First-principles data

Crystal; Symmetry; Case; Method; Remark; Result
Pd2Au3Sn2; C2/m; (100) face, film 9.2 angstroms in thickness; r2SCAN; -; work function 4.58 eV
La3Zn2; I4/mmm; (101) surface, 11.0 Å film; r2SCAN+SOC; -; density of states within about 0.2 eV of the Fermi level 1.106 states/eV per atom
RhCo3Pt2; P-3m1; (10-10) surface, 4.6 Å film; PBEsol; -; "density of states within about 0.2 eV of the Fermi level 1.276 states/eV per atom; spin polarisation near the Fermi level -57.55 %; largest spin moment on one atom 2.060 μB"
Pt3AuZn2; P4/mmm; neutral Pt vacancy (next to 4 Au, 4 Pt and 4 Zn), 24-atom cell, from the pure elements; optPBE-vdW; doubtful: it includes the strain energy of another functional's geometry; formation energy 0.47 eV
Ag2HgSnS2Se2; Fmm2; -; HISS; -; "calculated widest gap near the Fermi level 1.095 eV; calculated gap between filled and empty levels 1.095 eV"
InGaAsSb; P4mm; (110) face, film 8.1 angstroms in thickness; r2SCAN; -; density of states within about 0.2 eV of the Fermi level 0.150 states/eV per atom
In4Al3P4As3; P1; neutral P-on-Al antisite (next to 4 P), 28-atom cell; revM06; -; "calculated widest gap near the Fermi level 1.853 eV; calculated gap between filled and empty levels 1.853 eV"
Au2ZnAl2; Pmmn; (010) face, film 8.7 angstroms in thickness; vdW-DF-cx; doubtful: it includes the strain energy of another functional's geometry; surface energy 1.27 J/m2
ZrTiGe; Ima2; -; MACE-MPA-0 (machine-learned potential); -; "transverse speed of sound in a polycrystal 3.077 km/s; elastic Debye temperature 387.5 K"
Zr6FeGaSn; P-6; -; PBEsol; -; volume 19.9 Å³/atom
ZrPdIn5; P4/mmm; neutral indium self-interstitial (In(i)), 28 atoms per supercell, pure elements as reference; MS-PBEl; doubtful: it includes the strain energy of another functional's geometry; formation energy 2.00 eV
Sr2PtZn3Ga4; P-4m2; neutral gallium monovacancy (V(Ga)) (site 1 of 3), 30-atom supercell; PBEsol; -; density of states within about 0.4 eV of the Fermi level 0.448 states/eV per atom